Within r2SCAN on r2SCAN+rVV10 geometries, a surface Hf atom (bonded to 6 O, and to N of the adsorbate; 1.8 Å below the adsorbate-free surface's top heavy atom; one of 2 alike) beside the adsorbed product of the step O-H* + HfCp(NMe2)3 → O-Hf(C5H5)(NMe2)2* + HNMe2 on surface-hydroxylated m-HfO2(-111) (2.3 OH_t and 2.3 OH_br per nm²) (coverage 0.76 × 10¹⁴ cm⁻²) (remark: the product may have lower forms) is found to have a Bader charge of Hf (ground state) of 2.64 e, a Bader charge of Hf (with the core hole, counting its charge) of 2.76 e and a range of the initial-state Hf 4f7/2 shifts over the like atoms (highest less lowest) of 0.12 eV.